{"compound": "β-tin-type InSb", "space_group": "I-4m2", "method": "DFT-r2SCAN", "density of states N(E) averaged over approximately EF ± 0.2 eV [states/eV per atom]": 0.385, "average vF [10⁵ m/s]": 12.55}
{"compound": "PtAuCu2Zn4", "space_group": "Pmmm", "method": "DFT-r2SCAN", "density of states N(E) averaged over approximately EF ± 0.2 eV [states/eV per atom]": 0.252}
{"compound": "ω-Nb", "space_group": "P6/mmm", "method": "DFT-r2SCAN", "density of states N(E) averaged over approximately EF ± 0.2 eV [states/eV per atom]": 0.940, "average vF [10⁵ m/s]": 4.899}
{"compound": "hexagonal CuBaP", "space_group": "P6_3/mmc", "system": "+1% uniaxial strain along [0001]", "method": "DFT (LDA)", "density of states N(E) averaged over approximately EF ± 0.2 eV [states/eV per atom]": 0.242, "strain energy Es [meV/atom]": 0.641, "applied uniaxial stress (σ > 0 for tension) [GPa]": 0.871}